Calculated properties

Calculations on the (100) surface of In4AlP2Sb3 [C2] (14.6 Å film) with GGA-PBEsol yield an electron affinity of 3.56 eV. With LDA, we obtain for a two-dimensional structure of YInSe3 [R3m] (1-layer) (remark: doubtful) an electron affinity of 4.63 eV. Calculations on the (10-10) surface of BaTiV2O8 [P-3m1] (9.5 Å film) with HSE06 yield an electron affinity of 4.15 eV. Calculations on the ordered Cd0.2Zn0.8Te(100) surface [I-4] (film 9.7 angstroms in thickness) with WC yield an electron affinity of 3.87 eV. With r²SCAN+SOC, we obtain for the FrAgS(010) surface [Cmcm] (film 13.7 angstroms in thickness) an electron affinity of 1.90 eV. Calculations on the RbCuTe3(001) surface [C2/c] (film 3.8 angstroms in thickness) with vdW-DF3-opt2 yield an electron affinity of 4.19 eV. With HSE06, we obtain for the SrSnTeO6(11-20) surface [P312] (film 8.0 angstroms in thickness) an electron affinity of 4.45 eV. Calculations on a sheet of Mo2SSe3 [Pmc21] (2 layers) with TASK (remark: doubtful) yield an electron affinity of 4.26 eV. With LDA, we obtain for the ordered Ba0.5Ca0.5S(11-20) surface [P63/mmc] (film 10.4 angstroms in thickness) an electron affinity of 2.12 eV. With GGA-PBEsol, we obtain for the (311) face of RaF2 (radium fluoride) [Fm-3m] (film 9.5 angstroms in thickness) an electron affinity of 1.29 eV. Calculations on the BaZn2Bi2(10-11) surface [P-3m1] (film 7.2 angstroms in thickness) with r²SCAN+SOC yield an electron affinity of 3.33 eV. With r²SCAN+D3(BJ), we obtain for the (110) surface of HgS [P42/mnm] (12.7 Å film) an electron affinity of 5.10 eV. With r²SCAN, we obtain for a (010)-oriented film of Li2PbO3 (lithium metaplumbate) (t ≈ 14 Å, outermost Pb atoms replaced with Sn) an electron affinity of 4.56 eV. Calculations on a two-dimensional structure of ZnS2C2O6F6 [R-3] (1-layer) with HSE06+D3 yield an electron affinity of 1.04 eV. Calculations on the Rb3BAs2(110) surface [C2/c] (film 6.5 angstroms in thickness) with r²SCAN yield an electron affinity of 1.25 eV. With HSE06, we obtain for a (100)-oriented film of CsBi2F7 (slab thickness of about 7 Å, indexed in the ordered cell, F atoms nearest the surface replaced with Br) an electron affinity of 3.43 eV.